{"compound": "LiTiW₃Si₈N₁₆", "space_group": "No. 194", "method": "r2SCAN meta-GGA", "E_f [eV atom⁻¹]": -1.11}
{"compound": "Li₄MgZn₂S₅", "space_group": "No. 115", "system": "(201)-oriented surface", "method": "r2SCAN meta-GGA", "E_surf [J m⁻²]": 0.60}
{"compound": "K₂SbOF₅", "space_group": "No. 11", "method": "r2SCAN meta-GGA", "ρ_calc [g/cm³]": 3.73, "formation energy ΔE_cp relative to the most competing phases [meV per atom]": 19, "E_coh [eV atom⁻¹]": 3.91}
{"compound": "LiMg₄Pd₂Pt₄Tl", "space_group": "No. 129", "method": "r2SCAN meta-GGA", "ρ_calc [g/cm³]": 11.53, "formation energy ΔE_cp relative to the most competing phases [meV per atom]": 56, "E_coh [eV atom⁻¹]": 4.14, "D(E_F) [per eV per atom]": 0.26}
{"compound": "Ba₈Bi₂O₁₁", "space_group": "No. 2", "method": "r2SCAN meta-GGA", "modulus of elasticity in shear [GPa]": 23, "Young's modulus [GPa]": 60}
{"compound": "K2LaCo4Ge4", "space_group": "I4/mmm", "method": "r2SCAN+rVV10", "largest atom-resolved magnetic moment [Bohr magnetons]": 1.35, "saturation magnetization [T]": 0.00, "abs((N_↑ − N_↓)/(N_↑ + N_↓)) at E_F [%]": 0.00, "energy advantage of parallel spin alignment over the best alternative arrangement [meV per magnetic atom]": -52}
{"compound": "ordered GeTe₀.₅Se₀.₅", "space_group": "No. 186", "method": "the study of doping limits (r2SCAN+rVV10, against HSE06's band edges)", "p-type Fermi-level pinning energy above the valence-band maximum [eV]": -0.88}
{"compound": "K₃AgSe", "space_group": "No. 62", "method": "r2SCAN+rVV10", "bulk modulus K [GPa]": 10}
{"compound": "CuBe₄Te₃SeI", "space_group": "No. 1", "method": "HSE06 hybrid DFT", "calculated lowest direct bandgap [eV]": 3.01, "ρ_calc [g/cm³]": 5.14, "formation energy ΔE_cp relative to the most competing phases [meV per atom]": 78}
{"compound": "Ag₂W₂O₇", "space_group": "No. 2", "method": "r2SCAN meta-GGA", "total magnetic moment per atom [μB/atom]": 0.00}
{"compound": "Y2O2(CO3)", "space_group": "C2/c", "method": "r2SCAN meta-GGA", "modulus of elasticity in shear [GPa]": 66, "Young's modulus [GPa]": 171}
{"compound": "AgSe", "space_group": "No. 186", "system": "(101̄0)-oriented surface", "method": "r2SCAN meta-GGA", "remark": "perhaps lowered by a distortion", "E_surf [J m⁻²]": 0.28}
{"compound": "PbSnSeS", "space_group": "No. 8", "method": "vdW-DF3-opt2", "ρ_calc [g/cm³]": 6.77, "formation energy ΔE_cp relative to the most competing phases [meV per atom]": 47}
{"compound": "Pd₆Si₂As", "space_group": "No. 189", "method": "r2SCAN meta-GGA", "ρ_calc [g/cm³]": 9.70, "formation energy ΔE_cp relative to the most competing phases [meV per atom]": 44, "E_coh [eV atom⁻¹]": 4.65, "D(E_F) [per eV per atom]": 0.17}
{"compound": "LaPd₃Si", "space_group": "No. 99", "system": "(110)-oriented surface", "method": "r2SCAN meta-GGA", "E_surf [J m⁻²]": 1.31}
{"compound": "Ba₂CuHfPO₃", "space_group": "No. 129", "method": "HSE06 hybrid DFT", "calculated band gap [eV]": 0.37}